DFT results

Ga3AlSb4 (space group P-43m) was studied in r2SCAN+rVV10, where its formation enthalpy equals -0.21 eV atom⁻¹. Within r²SCAN, LiV2N3 (space group C2/m) is found to have a rigidity modulus of 183 GPa and a Young's modulus of elasticity of 437 GPa. Within r²SCAN, LiYS2 (space group R-3m) is found to have a mean atomic volume of 20.4 Å^3/atom. pyrochlore calcium pyroniobate was studied in HSE, where its calculated smallest direct band-gap energy E_g,dir equals 2.93 eV. Within r²SCAN, the (001) surface of AgCuAl2S4 (space group I-42m) is found to have a surface energy σ of 0.46 J/m². PbSb2Te4 (space group R-3m) was studied in vdW-DF3-opt2, where its mean atomic volume equals 33.1 Å^3/atom. CaAlGe2 (space group P-3m1) was studied in r²SCAN, where its calculated density equals 4.01 g/cm^3, its signed distance to the hull of all other phases (positive above) equals 14 meV atom⁻¹, its cohesive energy per atom equals 3.86 eV atom⁻¹ and its N(E_F) equals 0.08 per eV per atom. Within r²SCAN, Hf4Zn2O (space group C2/m) is found to have a formation enthalpy of -0.96 eV atom⁻¹. CuAgZn2 (space group Fm-3m) was studied in phonons alone in r2SCAN, at 300 K, where its electron mean free path λ at 300 K (r2SCAN) equals 9.9 nm. bismuth diselenide (space group C2/m) was studied in optB86b-vdW, where its calculated density equals 7.36 g/cm^3 and its signed distance to the hull of all other phases (positive above) equals 23 meV atom⁻¹. Within r²SCAN, the (100) facet of NaTa3N5 (space group Cmcm) is found to have a work function of 2.59 eV. Within r2SCAN+rVV10, CaAu3Ge (space group P4/nmm) is found to have a calculated density of 11.39 g/cm^3, a signed distance to the hull of all other phases (positive above) of 30 meV atom⁻¹, a cohesive energy per atom of 4.01 eV atom⁻¹ and a N(E_F) of 0.43 per eV per atom.